{"formula": "(110) face of tungsten with a half monolayer of atomic oxygen adsorbed in threefold hollow positions (2×1 periodicity)", "case": "reaction Ru(tmm)(CO)3 → Ru(tmm)(CO)2* + CO* (Ru(tmm)(CO)3 = tricarbonyl(trimethylenemethane)ruthenium) at a full inhibitor layer of aniline (bound by aniline → C6H6N* + ½ H2; 3.5 per nm²), 1.70 nm² supercell", "xc": "r2SCAN+rVV10", "remark": "not checked against measurements; from a constrained structure, not a true saddle", "ΔETS (vs. separated reactants) [eV]": 3.64, "activation barrier relative to the adsorbed state [eV]": 4.10, "ETS(inhibited) − ETS(uninhibited), each at its best site [eV]": 4.55}
{"formula": "bare TiN(100)", "case": "reaction Mo(CO)6 → Mo(CO)5* + CO* at a full inhibitor layer of pyridine (bound by pyridine → C5H4N* + ½ H2; 4.5 per nm²), 1.78 nm² cell", "xc": "optB88-vdW//r2SCAN+rVV10", "remark": "not checked against measurements; from a constrained structure, not a true saddle; the inhibitors move aside, over an unknown barrier", "ΔETS (vs. separated reactants) [eV]": 3.83, "ETS(inhibited) − ETS(uninhibited), each at its best site [eV]": 4.64}
{"formula": "clean Cu(111)", "case": "reaction Ru(EtCp)2 → C14H17Ru* + H* (by C-H scission; Ru(EtCp)2 = bis(ethylcyclopentadienyl)ruthenium) at a full inhibitor layer of isopropanol (bound by iPrOH → C3H7O* + ½ H2; 3.4 per nm²), less one molecule per cell,, 1.48 nm² supercell", "xc": "optB88-vdW//r2SCAN+rVV10", "remark": "not checked against measurements; the inhibitors move aside, over an unknown barrier", "ΔETS (vs. separated reactants) [eV]": 0.44, "activation barrier relative to the adsorbed state [eV]": 1.59, "ETS(inhibited) − ETS(uninhibited), each at its best site [eV]": 0.27, "adsorbed-product state energy with respect to the isolated reactants [eV]": -0.15}
{"formula": "dried amorphous SiO2, with strained, exposed Si and 1.4 free OH per nm²", "case": "reaction O-H* + Hf(NMe2)4 → O-Hf(NMe2)3* + HNMe2 (Hf(NMe2)4 = tetrakis(dimethylamido)hafnium) at a full inhibitor layer of aniline (bound by aniline → C6H6N* + H*; 1.4 per nm²), 1.45 nm² cell", "xc": "ωB97M-V//r2SCAN+rVV10", "remark": "not checked against measurements; from a constrained structure, not a true saddle; one patch of a glass that a learned potential made; the slab has a lower form", "ΔETS (vs. separated reactants) [eV]": -1.11, "activation barrier relative to the adsorbed state [eV]": 0.98}
{"formula": "clean Ru(0001)", "case": "reaction [C9H22NO3Si]* + Ru(tmm)(CO)3 → [C9H22NO3Si]Ru(tmm)(CO)2* + CO (Ru(tmm)(CO)3 = tricarbonyl(trimethylenemethane)ruthenium) at a full inhibitor layer of (3-aminopropyl)triethoxysilane (bound by APTES → SiC9H22NO3* + ½ H2; 1.3 per nm²), 1.57 nm² supercell", "xc": "optB88-vdW//r2SCAN+rVV10", "remark": "not checked against measurements; from a constrained structure, not a true saddle", "ΔETS (vs. separated reactants) [eV]": 1.62, "activation barrier relative to the adsorbed state [eV]": 2.36}
{"formula": "non-crystalline HfO2 with 6.7 surface OH groups per square nanometer", "case": "reaction [C4H9S]* + HfCp(OMe)3 → OMe* + [C4H9S]Hf(C5H5)(OMe)2 (HfCp(OMe)3 = (cyclopentadienyl)trimethoxohafnium) at a full inhibitor layer of butanethiol (bound by BuSH + OH* → C4H9S* + H2O; 3.3 per nm²), 1.19 nm² supercell", "xc": "optB88-vdW//r2SCAN+rVV10", "remark": "not checked against measurements; from a constrained structure, not a true saddle; one patch of a glass that a learned potential made", "ΔETS (vs. separated reactants) [eV]": -0.59, "activation barrier relative to the adsorbed state [eV]": 0.37}